Simulation summary

[DFT (PBEsol)] Fe₄CoGa₂ (R3̄m, rhombohedral): volume = 11.4 Å³/atom